rhombohedral ZnMn3Cr8S16 in R3m, evaluated at temperature T = 600 K by r2SCAN meta-GGA -> frequency below which phonons contribute 50% of κL in 100 nm grains 72 cm-1, frequency below which phonons contribute 90% of κL in 100 nm grains 171 cm-1
monoclinic La2ZnPdO6 in P2_1/c, evaluated at temperature T = 300 K by r2SCAN meta-GGA -> frequency below which phonons contribute 50% of κL in 100 nm grains 64 cm-1, frequency below which phonons contribute 90% of κL in 100 nm grains 210 cm-1
triclinic SrY2Si3O10 in P-1, evaluated at temperature T = 300 K by r2SCAN meta-GGA -> frequency below which phonons contribute 50% of κL in 100 nm grains 70 cm-1, frequency below which phonons contribute 90% of κL in 100 nm grains 211 cm-1
MgZr(BO3)2 in R-3, at 600 K by r2SCAN meta-GGA -> frequency below which phonons contribute 50% of κL in 100 nm grains 116 cm-1, frequency below which phonons contribute 90% of κL in 100 nm grains 363 cm-1